First-principles data

Compound & Case & Method & Remark & Result \\
\hline
surface reaction HF(a) → F(a) + H(a) over Si-terminated TaSi$_2$(10-12) precovered by F at 19.6 per nm² & 1.53 nm² surface supercell & RPBE//rev-vdW-DF2 & the layer has a lower arrangement that the search missed; the surface itself rearranges; counts from the reactant's rearranged layer; the top may be too high, as its layer is in a higher form than the reactant's; may include a further rebuilding of the surface; a lower path, on which other bonds change too, may exist & apparent activation energy relative to the gas-phase reactant 2.25 eV \\
O_i near the a-Al$_2$O$_3$/a-SiO$_2$ interface & defect bonded to 1 Al and 1 Si at q = +1 and to 1 Al and 1 Si at q = -2, located in amorphous Al$_2$O$_3$ 2.6 Å from interface 1 & HSE & one site in one model; the defect moves or rebonds away from this site & total spin magnetization in charge state 0 0.00 μ_B; shortest bond length of the O atom, to Si, charge state 0 1.599 Å; IAO charge of the O atom, charge state 0 -0.92 e \\
amorphous In-Ga oxide (In:Ga = 2:1) & O atom (bonded to 2 In and 2 Ga; 3.48 Å from the defect) at an O vacancy holding one H (charge -1; as H on metal; the missing O was bonded to 2 In and 2 Ga; nearest metals In at 1.6 Å, In at 2.0 Å, Ga at 2.2 Å, Ga at 3.0 Å and Ga at 3.3 Å) & HSE06 on r2SCAN geometries & such values missed their lab check; a learned potential made the glass; it may ionize in a larger cell; metals trap two of the electrons, and in HSE06 such forms are almost never as stable as charge +1; includes a lasting rearrangement of the glass & C_Q (e²qQ/h) of ¹⁷O -2.94 MHz \\
germanium (100)-(2×1) with a single iodine on each dimer atom & etch step (*Ge)2(*GeI)GeI + H2O(g) → (*Ge)2GeI(OH) + *GeHI (H2O breaking the Ge-Ge dimer bond), surface unit cell of 1.28 nm² & r2SCAN+rVV10 & - & change in zero-point energy from the adsorbed state to the transition state -0.11 eV; change in zero-point energy from the separated reactants to the transition state -0.06 eV; ΔZPE of adsorption before reaction 0.05 eV; zero-point energy correction to the reaction energy, from separated reactants to product -0.01 eV \\